DFT results

N on O's site next to a vacancy of O in cubic Sc2O3 (Ia-3) (charge -1, atom: Sc with 1 N at 2.10 Å and 4 O at 2.12 to 2.20 Å, 2.1 Å from the defect) was studied in HSE06 ΔSCF on r2SCAN geometries (remark: such values missed their lab check, which had only other elements), where its Sc 2p BE shift referenced to the same crystallographic site in the pristine host equals -1.98 eV and its ΔEB(Sc 2p) relative to the perfect-crystal Sc site average equals -2.01 eV.